We ran r²SCAN ΔSCF on r²SCAN+rVV10 geometries on a surface Cu atom (bonded to 7 Cu, and to N of the adsorbate; 0.1 Å above the adsorbate-free surface's top heavy atom; one of 3 alike) beside the adsorbed product of the step N2H4 → NHNH2* + H* (N2H4 dissociates at a bond to H) on uncovered (110) face of copper (coverage 0.93 per nm²) (remark: the product may have lower forms) and found that its E<sub>B</sub>(Cu 2p3/2) (E<sub>F</sub> = 0, calibrated to one experimental line) is 932.43 eV, its Cu 2p3/2 core-level shift with respect to the substrate line is -0.37 eV, its initial-state contribution to the Cu 2p3/2 core-level shift relative to the substrate peak is -0.55 eV and its final-state component of the Cu 2p3/2 CLS (referenced to the substrate line) is 0.18 eV.

We ran harmonic transition-state theory on optB88-vdW//rev-vdW-DF2 on the reaction Ir(MeCp)(chd)* → Ir(cyclo[C(CH2)CHCHCHCH])(chd)* + H* on Ir(111) precovered with 5.6 CO per nm² (1.61 nm² cell, chd: 1,3-cyclohexadiene) (remark: the same calculation in rev-vdW-DF2 missed its lab check on clean surfaces' barriers; any barrier to entering the layer is left out; may be too fast, as any rise to the separated fragments isn't counted) and found that its log10(reaction probability per collision from the gas) at 300 °C, site blocking by the layer ignored is -1.2.

When the surface dissociation step AlClF<sub>2</sub>* + * → AlF<sub>2</sub>* + Cl* on Al/Ru-terminated RuAl(110) is calculated with harmonic transition-state theory on optB88-vdW//rev-vdW-DF2 (remark: the same calculation in rev-vdW-DF2 missed its lab check on barriers), the log10 of the rate constant of the forward reaction in s⁻¹ at 200 °C is 11.3, the log10 of the rate constant of the forward reaction in s⁻¹ at 300 °C is 11.5, the log10 of the rate constant of the forward reaction in s⁻¹ at 400 °C is 11.7, the log10 of the backward rate constant in site⁻¹ s⁻¹ at 300 °C and unit coverages is 11.8 and the log10 of the probability of reaction per surface impingement from the gas at 300 °C is 0.0.

We ran HSE06 on r²SCAN geometries on Nb substituting for Si at the 90° Shockley partial in cubic Si in #227 (Burgers vector 1/6⟨112⟩, line along ⟨110⟩, glide plane (111), core structure: glide set, with the double-period reconstruction, one defect per 15.4 Å of line) (remark: not checked against measurements) and found that its most stable charge state at the dislocation core with the Fermi level at mid-gap is 0.00 e, its equilibrium charge state q in the bulk for E<sub>F</sub> = E<sub>VBM</sub> + E<sub>g</sub>/2 is 0.00 e, its ε(+1/0) − E<sub>VBM</sub>,bulk at the core is 0.27 eV, its ε(0/-1) − E<sub>VBM</sub>,bulk at the core is 0.77 eV, its (+1/0) transition level above the bulk valence band maximum for the defect in bulk material is 0.40 eV and its (0/-1) transition level above the bulk valence band maximum for the defect in bulk material is 0.66 eV.